Formula & Space group & Functional & Result \\
\hline
Hf5ZrN4 & C2/m & r²SCAN & R(450 nm) 51 %; R(550 nm) 54 %; R(633 nm) 55 %; R(650 nm) 55 % \\
RhPtZn & Pm, no. 6 & r²SCAN & unscreened Drude ħω_p 5.73 eV; minimum Drude plasma frequency over polarization directions 4.79 eV; lowest volume plasmon energy Ep 21.93 eV; −ε1/ε2 at 633 nm 0.67; total solar absorptance of an opaque surface 29 %; fraction of daylight transmitted by a 10-nm-thick film 22 % \\
K2Rh2GeO6 & C2/m & r²SCAN & calculated minimum vertical gap between the valence and conduction bands 2.34 eV \\
HfMn6Si6 & P6/mmm, no. 191 & r²SCAN & bulk elastic modulus 177 GPa \\
CSO3ClF3 & P21/c, no. 14 & r²SCAN+rVV10 & oxygen 2p occupation number per atom 4.7; normalized first moment of the occupied O 2p projected density of states about the VBM -2.82 eV; fluorine 2p occupation number per atom 5.3; normalized first moment of the occupied F 2p projected density of states about the VBM -4.48 eV \\
SrCoRhP2 & I-4m2, no. 119 & r²SCAN & average volume per atom 18 A^3/atom \\
CaFeGe2O6 & P21/c, no. 14 & r²SCAN+U shifted to the HSE06 gap & refractive index at 589 nm for light polarized along b 1.90; refractive index at 589 nm nearly normal to the ab plane 1.90; RI at 589 nm (vibration direction 8° from a) 1.93 \\
Mg2Cr2O7 & P-1 & r²SCAN+U & G-modulus 50.2 GPa; Young modulus 127 GPa; Poisson's ratio σ 0.27; ρ 3.36 g cm⁻³; bulk modulus of elasticity 90.2 GPa; universal elastic anisotropy index 0.24 \\
SnCl4·2H2O & Pbcn, no. 60 & r²SCAN+rVV10 & B/G 1.72; longitudinal sound velocity 2.98 km s⁻¹; transverse speed of sound 1.71 km s⁻¹; average sound speed v_avg 1.89 km s⁻¹; θD 222 K; κ_min 0.55 W m-1 K-1 \\
BaSr2Ge3O9 & P-1, no. 2 & HSE06 & calculated VBM–CBM gap 5.1 eV \\
AgInGa6 & Pmm2, no. 25 & r²SCAN & wavelength of the dip in R(λ) 710 nm; R_min at the reflectivity dip 79 % \\
TmRuGe & Pnma & r²SCAN & R(450 nm) 45 %; R(550 nm) 47 %; R(633 nm) 49 %; R(650 nm) 51 % \\
KCoFe2Cl8 & P1 & r²SCAN+U+rVV10 & E_f -1.2 eV/atom \\
Cu3O2F2 & P21/c, no. 14 & r²SCAN+U & Weiss temperature 6.3 K \\
Ca8Mg2Ag & C2/m, no. 12 & r²SCAN & bulk elastic modulus 22 GPa \\
MgRu6Ga5 & Immm, no. 71 & r²SCAN & Fermi-level density of states 0.79 per eV per atom \\